## aqueous reaction H3PO4 + [Si(OH)3(OB(OH)3)]⁻ → Si(OH)3(OP(O)(OH)2) + [B(OH)4]⁻, undissociated molecules at 1 mol/L in pure water, no explicit solvent
LC-ωPBE-D3(BJ)/SMD//B3LYP-D4 results
remark: checked against only a few measurements
free energy of reaction ΔGr (T = 25 °C): 16.2 kJ/mol

## aqueous-phase reaction between HCl and Ge(OH)3(NHGeH3) forming GeH3(NH2) and GeCl(OH)3, undissociated molecules at 1 mol/L in pure water, no explicit solvent
DLPNO-CCSD(T)/CBS//B3LYP-D4 plus ωB97M-V/SMD solvation results
remark: checked against only a few measurements
free energy of reaction ΔGr (T = 25 °C): -37.8 kJ/mol

## aqueous HF + Ge(OH)3(OGeF2(OH)) reaction that gives GeF3(OH) + Ge(OH)4, undissociated molecules at 1 mol/L in pure water, no explicit solvent
ωB97M-V/C-PCM//B3LYP-D4 results
remark: checked against only a few measurements
free energy of reaction ΔGr (T = 25 °C): -4.5 kJ/mol

## aqueous-phase reaction between HF and Si(OH)3(SiH2OH) forming SiH2F(OH) and SiH(OH)3, undissociated molecules at 1 mol/L in pure water, no explicit solvent
r²SCAN-D4/SMD//B3LYP-D4 results
remark: checked against only a few measurements; the continuum hydrates HF too weakly
free energy of reaction ΔGr (T = 25 °C): -163.2 kJ/mol